First-principles data

Calculations on the second transition state in the aqueous cleavage of the Si-Si bond of SiH2(OH)-SiH(SiH3)2 (a cluster model of silicon) by F⁻ (3 further explicit waters, etchant at 1 mol/L, associative path; at this point: Si-Si breaks) with B3LYP-D4/C-PCM yield a Si-Si distance (bond to the leaving group) of 3.143 Å and a magnitude of the imaginary frequency of 73 cm-1.
Calculations on the intermediate in the aqueous cleavage of the Si-Si bond of Si(SiH3)2(OH)-SiH3 (a cluster model of silicon) by water (helped by HF) (3 further explicit waters, etchant at 1 mol/L, associative path; at this point: adduct) with B3LYP-D4/C-PCM yield a Si-Si distance (bond to the leaving group) of 2.509 Å.
With ωB97X-D3(BJ), we obtain for the gas-phase oxidative addition Pt(PF3)3 + Si2H6 → Pt(SiH3)2(PF3)3 (remark: the path may end in a higher isomer of the product) a Si-Si distance (broken bond, in the product) of 4.87 Å, a Si-Si Mayer bond order (broken bond, in the product) of 0.14, a Pt-Si distance (shorter new bond in the product) of 2.43 Å, a Pt-Si Mayer bond order (shorter new bond in the product) of 0.79, a Pt-Si distance (longer new bond in the product) of 2.44 Å and a Pt-Si Mayer bond order (longer new bond in the product) of 0.68.
With B3LYP-D4/C-PCM, we obtain for the second transition state in the aqueous cleavage of the Si-Si bond of Si(OH)F2-SiH3 (a cluster model of silicon) by F⁻ (3 further explicit waters, etchant at 1 mol/L, associative path; at this point: Si-Si breaks) a Si-Si distance (bond to the leaving group) of 3.310 Å and a magnitude of the imaginary frequency of 130 cm-1.
With B3LYP-D4/C-PCM, we obtain for the second transition state in the aqueous oxidation of the Si-Si bond of SiH(OH)-SiH2 in the ring SiH(OH)(SiH2)3 (a cluster model of amorphous silicon) by HO2⁻ (3 further explicit waters, etchant at 1 mol/L, multistep oxidation; at this point: Si-O forms, Si-Si breaks, O-O breaks and H transfer) a Si-Si distance (bond to the leaving group) of 2.546 Å and a magnitude of the imaginary frequency of 301 cm-1.
Calculations on the transition state in the aqueous cleavage of the Si-Si bond of SiH2(SiH3)-SiH3 (a cluster model of silicon) by HF with HCl (3 further explicit waters, etchant at 1 mol/L, its parts already together, direct path with no adduct; at this point: Si-F forms, Si-Si breaks and 3 H transfers) with B3LYP-D4/C-PCM yield a Si-Si distance (bond to the leaving group) of 3.019 Å, a magnitude of the imaginary frequency of 162 cm-1, a Si-F distance (forming bond) of 1.702 Å and an angle between the forming bond and the bond to the leaving group of 166 degrees.
Calculations on the reactant complex of the gas-phase reaction Ru(tmm)(CO)2 + Si(OH)3(Si(OH)3) → Ru(Si(OH)3)2(tmm)(CO)2 (singlet; second reactant: a molecular model of an oxygen vacancy, which is an Si-Si bond; surface modeled: silica; tmm: trimethylenemethane) with ωB97X-D3(BJ) yield a Si-Si distance (bond that the reaction breaks) of 2.32 Å, a Si-Si Mayer bond order (bond that the reaction breaks) of 0.88, a Ru-Si distance (shorter bond that the reaction forms) of 3.30 Å, a Ru-Si Mayer bond order (shorter bond that the reaction forms) of 0.03, a Ru-Si distance (longer bond that the reaction forms) of 4.06 Å and a Ru-Si Mayer bond order (longer bond that the reaction forms) of 0.00.
Calculations on the intermediate in the aqueous oxidation of the Si-Si bond of SiH2(OH)-Si(OH)3 (a cluster model of silicon) by HO2⁻ (3 further explicit waters, etchant at 1 mol/L, multistep oxidation; at this point: adduct) with B3LYP-D4/C-PCM yield a Si-Si distance (bond to the leaving group) of 2.365 Å.
Calculations on the third transition state in the aqueous cleavage of the Si-Si bond of SiH2(OH)-SiF3 (a cluster model of silicon) by OH⁻ (3 further explicit waters, etchant at 1 mol/L, associative path; at this point: 2 Si-O bonds form and H transfer) with B3LYP-D4/C-PCM yield a Si-Si distance (bond to the leaving group) of 4.164 Å, a magnitude of the imaginary frequency of 1167 cm-1, a Si-O distance (forming bond) of 1.870 Å and an angle between the forming bond and the bond to the leaving group of 41 degrees.
With B3LYP-D4/C-PCM, we obtain for the first transition state in the aqueous cleavage of the Si-Si bond of SiH2(OH)-Si(OH)3 (a cluster model of silicon) by HF2⁻ (3 further explicit waters, etchant at 1 mol/L, associative path; at this point: Si-F forms and H transfer) a Si-Si distance (bond to the leaving group) of 2.352 Å, a magnitude of the imaginary frequency of 66 cm-1, a Si-F distance (forming bond) of 2.733 Å and an angle between the forming bond and the bond to the leaving group of 74 degrees.
Calculations on the first transition state in the aqueous cleavage of the Si-Si bond of SiH-Si across the dimer of a nine-atom cage cut from Si(100) and capped with H (a cluster model of silicon) by water (3 further explicit waters, in pure water, direct path with no adduct; at this point: Si-O forms, Si-Si breaks and H transfer) with B3LYP-D4/C-PCM yield a Si-Si distance (bond to the leaving group) of 2.874 Å, a magnitude of the imaginary frequency of 333 cm-1, a Si-O distance (forming bond) of 1.851 Å and an angle between the forming bond and the bond to the leaving group of 175 degrees.
With B3LYP-D4/C-PCM, we obtain for the first transition state in the aqueous cleavage of the Si-Si bond of SiH2-SiH2 in the ring SiH2(SiH2)4 (a cluster model of amorphous silicon) by F⁻ (3 further explicit waters, etchant at 1 mol/L, associative path; at this point: Si-F forms) a Si-Si distance (bond to the leaving group) of 2.349 Å, a magnitude of the imaginary frequency of 97 cm-1, a Si-F distance (forming bond) of 2.155 Å and an angle between the forming bond and the bond to the leaving group of 88 degrees.